First-principles data

[r²SCAN+rVV10 on r²SCAN geometries] CoSi₂ (cobalt disilicide) (space group Fm3̄m), cleavage along a (111) plane decorated with H interstitials, C1 fluorite type, H density 2.05 nm⁻² (1/4 planar primitive cells), cell kept neutral, split between atomic planes 1.53 Å apart, Si as the outermost layer on each side (remark: not checked against measurements; the guest affects this cut only indirectly): change in rigid work of separation per H atom relative to the pure crystal = -0.13 eV, rigid-block cohesive strength estimated at the separation of maximum traction in r2SCAN = 31.5 GPa, relative change in peak traction compared with the pure crystal, estimated at the r2SCAN peak opening = -1.1 %